## SrTa4O11 (space group P6_322), silver substituting for tantalum (Ag_Ta) (site 1 of 2), 1 out of 8
BLYP results
calculated largest eigenvalue gap in the neighborhood of the Fermi level: 2.613 eV
calculated E_LUMO − E_HOMO: 0.755 eV